Q: What does rev-vdW-DF2 give for Al(CH3CH(CH2)CH3)3 adsorbed on Al-terminated θ-CuAl2(001) precovered with 7.1 Cl per nm² (1.83 nm² surface supercell) (remark: the surface itself rearranges; it may split as it lands)?
A: The work function change on adsorption is 0.17 eV and the highest harmonic wavenumber of the adsorbate is 3010 cm-1.

Task: estimate the HSE result for V_O near the HfO2/GaAs(110) interface (a-HfO2 region, 2.0 Å from interface 1 (top face of GaAs(110) facing HfO2), 3-fold coordinated to Hf) (remark: one site in one model; a lower structure may be missing; this method missed its lab check).
Answer: effective correlation energy U (charge +1) 0.25 eV

Q: What does r²SCAN give for interstitial Sb (Sb_i) diffusion in titanium aluminum nitride (TiAlN2) (space group I4_1/amd, No. 141) (ordered phase of the alloy) (remark: not checked against measurements)?
A: The migration barrier (along [100]) is 2.63 eV, the migration barrier (within the (001) plane) is 2.88 eV, the migration barrier (in all three dimensions) is 3.16 eV, the solution energy at the highest saddle (against bulk Sb) is 17.25 eV, the energy of the true interstitial above the lowest form, where it takes a host atom's site is 1.41 eV and the migration barrier as a true interstitial, never resting on a host atom's site is 1.21 eV.

Q: What does r2SCAN with HSE06 band edges give for Si on O's site in rhombohedral LaAlO3 (space group R-3c) (remark: r2SCAN misplaces the host's 4f levels; the host's gap may be too narrow)?
A: The transition level above valence band (+2/0) is 3.60 eV and the transition level below conduction band (+2/0) is 1.71 eV.

Q: What does r2SCAN+rVV10 give for polar orthorhombic ZrO2 (space group Pca2_1) with 9.38% of the cations replaced by Y and 9.38% by V (zero stress, one Zr26Y3V3O64 SQS supercell, best unconstrained minimum-energy path found for switching 32 f.u.) (remark: the polar phase is strongly distorted)?
A: The volume per cation site (at the transition state) is 34.41 Å³ and the theoretical band gap (at the transition state) is 2.38 eV.

Q: What does a mean-field microkinetic model on rev-vdW-DF2 (worse than guessing on published processes) give for thermal ALD of Mo5Si3 on Si-terminated Mo5Si3(110) using MoH2Cp2 and SiH3N(CH3)2 dosed in that order (doses: 10 Pa for 2 s then 100 Pa for 10 s, with 5 s purges) (remark: this model missed its lab check; the model has no sink for the precursor's carbon, so any that stays limits growth; no growth of Mo5Si3, with solid SiC favoured; that may be false, as this functional puts deposition too far uphill)?
A: The net Mo growth per cycle (200 °C) is 0.00 atoms/nm², the net Si growth per cycle (200 °C) is 0.00 atoms/nm², the net Mo growth per cycle (300 °C) is 0.00 atoms/nm², the net Si growth per cycle (300 °C) is 0.00 atoms/nm², the net Mo growth per cycle (400 °C) is 0.00 atoms/nm² and the net Si growth per cycle (400 °C) is 0.00 atoms/nm².

Task: estimate the GGA-PBEsol result for the band of the O-H stretch of hydrogen-bonded OH bonded to Ga (one mode per cell) at the reacting site after the step O-H* + MoO2Cl2 → O-MoO2Cl* + HCl on (110) face of GaAs whose topmost Ga atoms each carry one OH and whose topmost As atoms each carry one H (1.4 nm² supercell) (remark: not checked against measurements; the product may have lower forms; rough, from few k-points).
Answer: infrared intensity (per cell, summed over both in-plane directions) 1100 km/mol

Task: estimate the ωB97M-V//ωB97X-D3(BJ) result for the gas-phase reaction Rh(Me-amd)(CO)2 + H2S → RhH(Me-amd)(SH)(CO)2 (Me-amd: N,N'-dimethylacetamidinate) (remark: this method missed its lab check on activation energies).
Answer: activation enthalpy at 298 K (from separated reactants, singlet path) 72.2 kJ/mol

Task: estimate the PBEsol ΔSCF on r2SCAN+rVV10 geometries result for an O atom (in C9H17N2O3Zr; bonded to C and O, and to Zr of the surface) of the adsorbed product of the step O-Zr(C5H5)(NMe2)2* + O3 → O-Zr(C5H5)(NMe2)(NMeCH2-OOOH)* (earlier: ZrCp(NMe2)3 binds at O-H and loses NMe2 as HNMe2) on OH-terminated m-ZrO2(-111) (4.5 bridging OH nm⁻²) (θ = 0.75 nm⁻²) (remark: its lab check passed, but had no case like this; the product may have lower forms; less sure, as electrons probably drifted into a level that the hole pulls down).
Answer: core-level O 1s binding energy (from the vacuum level of the adsorbate-free surface, calibrated to one measured line) 538.00 eV and core-level O 1s binding-energy shift (relative to the substrate's own line) 3.17 eV

Q: What does HSE06 on r2SCAN+rVV10 geometries give for a free-standing (110)-cut slab of CaF₂-type CeO2 (Fm-3m) containing 8 cation planes (biaxially strained by +2%, no adsorbates) (remark: not checked against measurements; the k-mesh can miss a band edge)?
A: The electron affinity (from the bulk band edge, mean of both faces) is 2.73 eV.

Q: What does HSE06 on r2SCAN geometries give for an O atom (bonded to 2 In and 1 Zn; 3.03 Å from the defect) at interstitial H (charge -1; as a hydroxyl; nearest metals Zn at 2.4 Å, In at 2.5 Å, Zn at 2.6 Å, In at 2.7 Å and Zn at 2.7 Å) in amorphous In-Zn oxide (In:Zn = 1:2) (remark: such values missed their lab check; a learned potential made the glass; it may ionize in a larger cell; metals trap two of the electrons, and in HSE06 such forms are almost never as stable as charge +1)?
A: The quadrupole coupling C_Q of ¹⁷O is 2.78 MHz.

Q: What does HSE give for a Cu_i-Al_Hf pair in m-HfO2 (charge -1, spin 1/2, about C1 symmetry, nucleus: Cu with 2 O at 1.92 to 1.95 Å, 1 Al at 2.53 Å and 3 Hf at 2.60 to 2.84 Å, part of the defect and with the most spin) (remark: this charge is never the stable one)?
A: The net spin on the atom (in its Voronoi cell) is 0.255 electrons, the net s spin on the atom (in its PAW sphere) is 0.067 electrons, the net p spin on the atom (in its PAW sphere) is 0.035 electrons and the net d spin on the atom (in its PAW sphere) is -0.006 electrons.

Task: estimate the r²SCAN result for an O atom (bonded to 2 In and 1 Ga; 2.47 Å from the defect) at an O vacancy (charge 0; the missing O was bonded to 3 In and 1 Ga; nearest metals In at 1.7 Å, Ga at 2.1 Å, In at 2.3 Å, In at 2.4 Å and Ga at 3.0 Å) in a-InGaO (In:Ga = 1:2) (remark: such values missed their lab check; a learned potential made the glass).
Answer: quadrupole coupling C_Q of ¹⁷O 6.42 MHz and field-gradient asymmetry η 0.46

Q: What does r²SCAN give for the C-H pair (interstitial C and interstitial H) in Co (space group Fm-3m) (108-site supercell) (remark: not checked against measurements; r2SCAN overstates cobalt's moment; only an order of magnitude, with no vibrational entropy)?
A: The log10 of the equilibrium pairing constant (the pairs' concentration over the product of the lone atoms', all per host atom, in dilute solution at 100 °C) is 2.1 and the log10 of the equilibrium pairing constant (the pairs' concentration over the product of the lone atoms', all per host atom, in dilute solution at 400 °C) is 1.9.

Q: What does r2SCAN+rVV10//rev-vdW-DF2 give for Ru(CH3)Cp(CO)2 adsorbed on Ru(0001) precovered with 10.1 O per nm² (1.59 nm² surface supercell) (remark: the same calculation in rev-vdW-DF2 missed its lab check on clean surfaces)?
A: The adsorption energy (negative if bound) is -1.83 eV.

Task: estimate the B2GP-PLYP-D3(BJ)//ωB97X-D3(BJ) result for the gas-phase dissociative electron attachment e⁻ + TePhCl → TeCl + Ph⁻ (remark: not checked against measurements).
Answer: thermochemical threshold energy at 0 K 1.72 eV

Q: What does harmonic transition-state theory on rev-vdW-DF2 give for AlH(CH3)* → AlH* + CH3* on Al-terminated Ni2Al3(10-11) (remark: this method missed its lab check on barriers)?
A: The log10 of the forward rate constant in s⁻¹ (200 °C) is 6.3, the log10 of the forward rate constant in s⁻¹ (300 °C) is 7.3, the log10 of the forward rate constant in s⁻¹ (400 °C) is 8.0 and the log10 of the backward rate constant in s⁻¹ (300 °C, per site at unit coverages) is 6.4.

Q: What does r2SCAN+rVV10//rev-vdW-DF2 give for the dissociation of adsorbed SiH2I2 into adsorbed SiHI2 and H on the Cl-covered, Si-terminated Mo3Si(110) surface (8.9 Cl nm⁻²) (1.35 nm² surface supercell) (remark: the same calculation in rev-vdW-DF2 missed its lab check on clean surfaces' barriers; the barrier may be too high, as the path starts above the reactants' lowest state; the surface itself rearranges; the layer rearranges into a higher form than its reference, and a lower one may exist)?
A: The energy of the transition state relative to the gas-phase reactant is 2.27 eV.

Task: estimate the PBEsol (partly with r2SCAN force constants) + T-matrix and Boltzmann transport result for the C_Te defect in zinc telluride (ZnTe) (q = -2, without phonon-carrier scattering) (remark: the same calculation in r2SCAN missed its lab check on dopants that give free carriers; the defect's scattering is probably a little low).
Answer: lattice thermal conductivity at 300 K (1e17 defects/cm³) 21.6 W/(m K), lattice thermal conductivity at 300 K (1e18 defects/cm³) 21.5 W/(m K), lattice thermal conductivity at 300 K (1e19 defects/cm³) 20.2 W/(m K), lattice thermal conductivity at 300 K (1e20 defects/cm³) 13.7 W/(m K) and lattice thermal conductivity at 300 K (1e21 defects/cm³) 4.94 W/(m K)

Task: estimate the HSE result for the C_O defect in rutile O2Sn (total magnetic moment 1 μB for q = +5 and 0 μB for q = +4, metastable configuration at q = +4) (remark: it has rearranged away from the named sites; one charge is never the lowest (negative U); the same atoms are lower as another defect; an unsure charge correction; from an extrapolated curve; such barriers missed their lab check, and real ones can be far lower).
Answer: Marcus capture barrier (electron capture at charge +5) 0.15 eV and Marcus capture barrier (hole capture at charge +4) 0.06 eV

Task: estimate the optB88-vdW//rev-vdW-DF2 result for the reaction Sc(Me-amd)Cp2* → Sc(CH3NC(CH3)NCH2)Cp2* + H* on Sc/Si-terminated ScSi(010) (axes c < a < b) (Me-amd: N,N'-dimethylacetamidinate) (remark: the same calculation in rev-vdW-DF2 missed its lab check; further bonds break past the saddle).
Answer: energy of the transition state relative to the gas-phase reactant -1.73 eV

Q: What does RPBE//rev-vdW-DF2 give for the reaction Hf(CpH)* → Hf* + CpH* on Hf/N-terminated HfN(100) (remark: this method puts whole depositions too far uphill)?
A: The reaction energy (each species adsorbed separately) is 1.33 eV.

Task: estimate the rev-vdW-DF2 result for solid Pd(C10H5F7NO)2 (C10H5F7NO has SMILES [O-]C(=Cc1ccccn1)C(F)(F)C(F)(F)C(F)(F)F) (molecular crystal, space group P21/c, Z = 2 in the primitive cell).
Answer: lowest optical phonon wavenumber at Γ 23 cm-1

Q: What does PBEsol on rescaled r2SCAN geometries give for an additional S atom in a-Ta2N (ensemble average over cells, no zero-point contribution) (remark: not checked against measurements; a most stable site has a host atom moved to another place, and a lower one may have been missed; an unconverged hop may be higher; for H in metallic glasses such barriers are mostly above the measured ones; a learned potential made the glass)?
A: The activation energy of diffusion is 3.76 eV.